Simulation summary

Hg6S4SeTe (Cm)
functional: r2SCAN meta-GGA
density ρ: 7.588 g/cm³
⟨dNN⟩: 2.587 Å
unit-cell edge length a: 22.36 Å
unit-cell edge length b: 4.296 Å
unit-cell edge length c: 7.428 Å
conventional-cell β: 109.3 deg

SnHgSTe (I-4m2, no. 119)
functional: r2SCAN meta-GGA
density ρ: 7.512 g/cm³
⟨dNN⟩: 2.817 Å
unit-cell edge length a: 5.992 Å
unit-cell edge length c: 11.80 Å
avg. NN distance at the Hg site (6 neighbors): 2.983 Å